DFT results

At the PBEsol ΔSCF on r²SCAN+rVV10 geometries level, a surface W atom (bonded to H and 10 W; level with the adsorbate-free surface's top heavy atom; one of 2 alike) beside reacted HCl (split into Cl (on W) and H (on W)) on clean W(110) (at a coverage of 0.88/nm²) (remark: its lab check passed, but had no case like this; other products may be lower) shows a core-level W 4f7/2 binding energy (from the Fermi level, calibrated to one measured line) of 31.19 eV and a core-level W 4f7/2 binding-energy shift (relative to the substrate's own line) of -0.20 eV.